DFT results

Task: estimate the vdW-DF-cx result for Sc5YN6 (P4/mmm, #123) (remark: doubtful: differences from other cells or methods may come from unequal k-meshes, smearings or other settings; without LO-TO splitting).
Answer: top zone-centre optical mode 613 cm-1